Calculations on ordered Ga$_{0.125}$Al$_{0.875}$As (P$\bar{4}$m2) with DFT (r2SCAN) yield a cell volume per atom of 23 A^3/atom.